| crystal | method | zirconium-carbon distance in the activated complex (bond being broken) [angstrom] | magnitude of the imaginary frequency at the transition state in the rigid-slab approximation [cm⁻¹] | ZPE correction to the forward barrier [eV] |
|---|---|---|---|---|
| dissociation of adsorbed Zr(C2H4)Br3 into adsorbed ZrBr3 and C2H4 on the Al-terminated (110) surface of D0₂₃ ZrAl3 | rev-vdW-DF2 | 4.54 | 19 | 0.00 |